First-principles data

Compound & Space group & System & Functional & Remark & Result \\
\hline
(10-10) 4H-SiC surface & P6$_3$mc, No. 186 & 5.3-Å-thick slab passivated with hydrogen & HSE06@PBE & - & electron affinity (EA) 1.52 eV \\
Mo2S3Se & P3m1 & neutral S-on-Se antisite, 24-atom cell, from the pure elements & MACE-MPA-0+D3(BJ) (machine-learned potential) & - & E$_f$ -0.50 eV \\
1T-HfSe$_2$ & P-3m1, No. 164 & $\mathrm{Ta_{Hf}}$ defect, substituted fraction x = 1/9 & PBE+D3(BJ) & - & unit-cell parameter a 3.676 Å; cell length c 6.083 Å; doped-site bond distance d$_{avg}$, averaged over the 6 nearest neighbours 2.610 Å; change in average atomic volume -2.010 % \\
La$_2$C$_2$IBr & - & $\mathrm{Br_{I}}^{×}$ defect in a sheet, 24 atoms per supercell & LDA & doubtful & work function φ 5.25 eV \\
Sr$_2$Pt$_5$Cd$_5$ & Amm2, No. 38 & $\mathrm{Ba_{Sr}}$ defect, 16.7% Ba doping & PBEsol & - & unit-cell parameter a 9.167 Å; lattice parameter b 5.693 Å; cell length c 9.491 Å; doped-site bond distance d$_{avg}$, averaged over the 19 nearest neighbours 3.546 Å; change in average atomic volume 0.566 % \\
In & Fm-3m & - & r2SCAN & - & N(E) within ~0.2 eV of E$_F$ 0.437 states/eV per atom; mean Fermi velocity ⟨v$_F$⟩ 14.89 10⁵ m/s \\
CaLaAlO$_4$ & I4mm, No. 107 & $\mathrm{V_{Ca}}^{×}$ defect, 35 atoms per supercell & PBE & doubtful: the moment doesn't fit the electron count, so bands are partly filled on this k-mesh & M$_{tot}$ per cell 1.613 μB; largest atomic spin magnetic moment 0.142 μB \\
WMoS$_2$Te$_2$ & P3m1, No. 156 & $\mathrm{Ta_{W}}$ defect, substituted fraction x = 1/4 & rev-vdW-DF2 & - & unit-cell parameter a 3.374 Å; cell length c 13.17 Å; doped-site bond distance d$_{avg}$, averaged over the 6 nearest neighbours 2.611 Å; change in average atomic volume 0.647 % \\
Au4Ag & C2/m & (001) surface, 12.3 Å film & PBE & - & N(E) within ~0.2 eV of E$_F$ 0.290 states/eV per atom \\
(100) Al$_2$Cu surface & C2/m, No. 12 & 20.1 Å thick film & PBE & - & mean nearest-neighbour (NN) spacing 2.642 Å; slab thickness d between the centres of the outermost atoms 18.18 Å; minimum interatomic distance 2.629 Å \\
(010) Au$_2$O$_3$ surface & Fdd2, No. 43 & 6.4 Å thick film & PBEsol & - & mean nearest-neighbour (NN) spacing 1.965 Å; slab thickness d between the centres of the outermost atoms 5.175 Å; minimum interatomic distance 1.945 Å \\
Cu$_3$TaSeS$_3$ & R3m, No. 160 & - & rSCAN & - & electron effective mass 1.17 m0 \\